1. WCrO4 in Cmmm, orthorhombic, (010) slab, 10.0 Å thick: PBEsol (remark: not the ground state) magnetic moment 0.5 μB per atom